Computed values

formula & case & functional & remark & result \\
\hline
atomic oxygen adsorbed as a layer on Cu(111) & cell cross-section 0.9 nm^2 & r²SCAN+rVV10//rev-vdW-DF2 & the surface itself rearranges; at best metastable in rev-vdW-DF2; may include the slab's own magnetism; may be far too high, as forms that rebuild the surface were set aside & mean formation energy per adsorbate (13.3 per nm², against O2(g)) -0.75 eV \\
TiN(100) (clean surface) & C atom (in C4F6; bonded to 2 F and 2 C; one of 2 alike) of reacted octafluorocyclobutane (split into C4F6 (on Ti) and 2 × F (on Ti)), at a coverage of 0.86/nm² & r²SCAN ΔSCF on r²SCAN+rVV10 geometries & its lab check passed, but had no case like this; other products may be lower & core-level C 1s binding energy (from the Fermi level, calibrated to one measured line) 291.19 eV \\